Computed values

Task: estimate the HSE06 + SOC result for the In0.1875Ga0.8125As0.625Sb0.375/Al0.5Ga0.5As0.375Sb0.625 heterojunction on InP(001).
Answer: conduction band offset of Al0.5Ga0.5As0.375Sb0.625 with respect to In0.1875Ga0.8125As0.625Sb0.375 0.727 eV, valence band offset of In0.1875Ga0.8125As0.625Sb0.375 with respect to Al0.5Ga0.5As0.375Sb0.625 0.0643 eV, calculated band gap Eg of In0.1875Ga0.8125As0.625Sb0.375 0.552 eV and calculated band gap Eg of Al0.5Ga0.5As0.375Sb0.625 1.34 eV

Task: estimate the r2SCAN+rVV10 result for Fm-3m KBr(100) on P-421m AgYTe2(001), fit 2.
Answer: W_sep 0.274 J m⁻², shortest interatomic distance across the interface 3.02 Å and interface dipole potential -1.41 eV

Q: What does r2SCAN+rVV10 give for an Au(111) [Fm-3m]/Cu(111) [Fm-3m] stack?
A: The W_sep is 2.87 J m⁻², the shortest interatomic distance across the interface is 2.49 Å and the contact potential difference Φ(Au) − Φ(Cu) is 0.344 eV.

Task: estimate the r2SCAN+rVV10 result for a MnAs(10-10) [P6_3/mmc]/MgO(100) [Fm-3m] stack.
Answer: shortest interatomic distance across the interface 2.92 Å and interface dipole potential 0.425 eV

Task: estimate the r2SCAN+rVV10 result for Fm-3m CaF2(110) on Cmc21 SrBi2Ta2O9(100).
Answer: shortest interatomic distance across the interface 2.25 Å

Q: What does r2SCAN+rVV10 with HSE06 band edges give for a RbYS2(0001) [R-3m]/PbBi2S4(100) [Pnma] stack?
A: The valence band offset of RbYS2 with respect to PbBi2S4 is -0.320 eV and the conduction band offset of RbYS2 with respect to PbBi2S4 is 1.62 eV.

Q: What does r2SCAN+rVV10 give for a BaO(100) [Fm-3m]/Ba3Nb2O8(01-12) [R-3m] stack?
A: The W_sep is 0.608 J m⁻², the shortest interatomic distance across the interface is 2.48 Å and the interface dipole potential is -0.190 eV.

Task: estimate the r2SCAN+rVV10 with HSE06 band edges result for Fm-3m KF(100) on R-3m LiCoO2(10-14).
Answer: valence band offset of KF with respect to LiCoO2 -2.86 eV and conduction band offset of KF with respect to LiCoO2 1.29 eV

Task: estimate the r2SCAN+rVV10 with HSE06 band edges result for a MgS(100) [Fm-3m]/AgScO2(01-12) [R-3m] stack.
Answer: valence band offset of MgS with respect to AgScO2 0.487 eV and conduction band offset of MgS with respect to AgScO2 0.799 eV

Q: What does HSE06 + SOC give for the InGaAs (75% In)/InAlAs (25% In) heterojunction on InP(001)?
A: The conduction band offset of In0.25Al0.75As with respect to In0.75Ga0.25As is 0.929 eV, the valence band offset of In0.75Ga0.25As with respect to In0.25Al0.75As is 0.376 eV, the calculated band gap Eg of In0.75Ga0.25As is 0.448 eV and the calculated band gap Eg of In0.25Al0.75As is 1.75 eV.

Q: What does r2SCAN+rVV10 give for a PdCoO2(01-12) [R-3m]/ZnFe2O4(110) [Fd-3m] stack (remark: this method failed a lab check: work of separation)?
A: The W_sep is 1.40 J m⁻².

Q: What does r2SCAN meta-GGA give for Zr2BeB3 [P6/mmm, #191] (remark: the crystal is unstable)?
A: The −ΔE for reaction with Mg(s) is 0.05 eV per Mg atom.

Q: What does r2SCAN+rVV10 give for a W(110) [Im-3m]/Ni2Si(100) [Pnma] stack?
A: The W_sep is 4.83 J m⁻², the shortest interatomic distance across the interface is 2.37 Å and the contact potential difference Φ(W) − Φ(Ni2Si) is 0.418 eV.

Task: estimate the r2SCAN+rVV10 result for an Au(110) [Fm-3m]/ZrO2(110) [Fm-3m] stack (remark: this method failed a lab check: work of separation).
Answer: W_sep 1.03 J m⁻²

Q: What does r2SCAN+rVV10 give for a Ta(111) [Im-3m]/HfTe2(0001) [P-3m1] stack?
A: The W_sep is 1.55 J m⁻², the shortest interatomic distance across the interface is 2.68 Å and the contact potential difference Φ(Ta) − Φ(HfTe2) is -1.03 eV.

Q: What does r2SCAN+rVV10 with HSE06 band edges give for a MgGeN2(010) [Pna2_1]/AlGa3N4(010) [Cm] [wurtzite (11-20)] stack?
A: The valence band offset of MgGeN2 with respect to AlGa3N4 is -0.486 eV and the conduction band offset of MgGeN2 with respect to AlGa3N4 is -0.0531 eV.